Simulation summary

crystal & symmetry & case & theory & remark & result \\
\hline
ZnInGaO4 & R3m & Cr on Zn's site, ordered model, charge +2, 2 unpaired electrons, no free-carrier scattering, 1e20 defects/cm³ & PBEsol (partly with r²SCAN force constants) + T-matrix and Boltzmann transport & the same calculation in r2SCAN missed its lab check on dopants that give free carriers; the defect's scattering is probably a little low; leaves out scattering by the defect's spin or reorientation; the real, disordered material conducts heat much less well & mean phonon-defect scattering rate from the force-constant change alone (0.5 THz) 0.018 ns⁻¹; mean phonon-defect scattering rate from the force-constant change alone (1.5 THz) 3.6 ns⁻¹; mean phonon-defect scattering rate from the force-constant change alone (3 THz) 40 ns⁻¹ \\
3C-SiC & F-43m & substitutional Cu impurity at the C site, q = +2, 1 unpaired spin, defect density 1e20 cm⁻³, without phonon-carrier scattering & PBEsol (partly with r²SCAN force constants) + T-matrix and Boltzmann transport & the same calculation in r2SCAN missed its lab check on dopants that give free carriers; the defect's scattering is probably a little low; leaves out scattering by the defect's spin or reorientation; rough, as its electronic state depends on the k-points; sensitive to a small gap between the defect's levels & mean phonon-defect scattering rate from the force-constant change alone (2 THz) 2.8 ns⁻¹; mean phonon-defect scattering rate from the force-constant change alone (3 THz) 54 ns⁻¹; mean phonon-defect scattering rate from the force-constant change alone (4 THz) 330 ns⁻¹; mean phonon-defect scattering rate from the force-constant change alone (6 THz) 170 ns⁻¹; mean phonon-defect scattering rate from the force-constant change alone (8 THz) 150 ns⁻¹; mean phonon-defect scattering rate from the force-constant change alone (12 THz) 140 ns⁻¹ \\